Simulation summary

With r2SCAN meta-GGA, we obtain for hexagonal lanthanum iridium silicide (LaIr3Si2) in P6/mmm (at 2.5 GPa) a volume strain ε_V of -1.148 %.

With DFT (PBE), we obtain for rhombohedral intermetallic Zn5Sn in R32 (at 15 GPa) a volume strain ε_V of -17.98 %.

Calculations on trigonal Te in P3121 (at 3 GPa) with PBE+D3(BJ) yield a volume strain ε_V of -6.898 %.

Calculations on trigonal indium aluminum nitride (InAlN2) in P3m1 (at 1.5 GPa) with DFT (PBE) yield a volume strain ε_V of -0.963 %.

With DFT (PBEsol), we obtain for BaSnZr2O6 in P4/mmm (at 8 GPa) a volume strain ε_V of -4.278 %.

Calculations on rhombohedral antimony telluride in R-3m (at 3 GPa) with PBE+D3(BJ) yield a volume strain ε_V of -5.832 %.

Calculations on tetragonal Cd5 Se2 Te3 in I-4m2 (at 1 GPa) with DFT (PBE) yield a volume strain ε_V of -2.394 %.

Calculations on wurtzite silicon carbide (at 15 GPa) with DFT (PBE) yield a volume strain ε_V of -6.042 %.

With r2SCAN meta-GGA, we obtain for rhombohedral As1 Mg6 Sb3 in R-3m (at 3 GPa) a volume strain ε_V of -5.632 %.

Calculations on kesterite Cu2ZnSnSe4 in I-4 (at 1 GPa) with DFT (PBE) yield a volume strain ε_V of -1.691 %.

Calculations on tetragonal lead cobalt zinc sulfide (Pb2CoZnS4) in P4/mmm (at 2 GPa) with DFT (PBEsol) yield a volume strain ε_V of -4.084 %.

Calculations on CoPt2NiSi2 in R3m (at 12 GPa) with r2SCAN meta-GGA yield a volume strain ε_V of -5.340 %.

With DFT (PBEsol), we obtain for rhombohedral zirconium molybdenum nitride (Zr3Mo2N5) in R-3m (at 4 GPa) a volume strain ε_V of -1.290 %.

With DFT-LDA, we obtain for trigonal tantalum niobium nitride (TaNb3N4) in P3m1 (at 6 GPa) a volume strain ε_V of -1.670 %.

Calculations on hexagonal Co6 Ge5 Si1 Zr1 in P6mm (at 5 GPa) with DFT (PBEsol) yield a volume strain ε_V of -2.372 %.

Calculations on trigonal Al1 Ga1 N1 P1 in P3m1 (at 1.5 GPa) with DFT (PBEsol) yield a volume strain ε_V of -1.321 %.

With r2SCAN meta-GGA, we obtain for PbCdSeTe in R3m (at 4.5 GPa) a volume strain ε_V of -6.881 %.

Calculations on tetragonal titanium niobium oxide (TiNbO4) in I-4m2 (at 7.5 GPa) with DFT (PBEsol) yield a volume strain ε_V of -7.305 %.

With DFT (PBEsol), we obtain for rhombohedral C1 Hf1 Si1 V1 in R3m (at 5 GPa) a volume strain ε_V of -2.631 %.

Calculations on tetragonal lanthanum iron scandium oxide (La2FeScO6) in P4/mmm (at 20 GPa) with DFT (PBEsol) yield a volume strain ε_V of -8.615 %.

With DFT (PBEsol), we obtain for CaCu5-type lanthanum pentanickel in P6/mmm (at 16 GPa) a volume strain ε_V of -8.160 %.

Calculations on rhombohedral ruthenium cobalt silicide (RuCoSi4) in R-3m (at 1.5 GPa) with r2SCAN meta-GGA yield a volume strain ε_V of -0.778 %.

Calculations on rhombohedral C2 Cu1 In1 O6 in R-3 (at 4.5 GPa) with DFT (PBEsol) yield a volume strain ε_V of -4.166 %.

Calculations on rhombohedral hafnium tantalum oxide (HfTa3O8) in R-3 (at 3 GPa) with DFT (PBEsol) yield a volume strain ε_V of -1.084 %.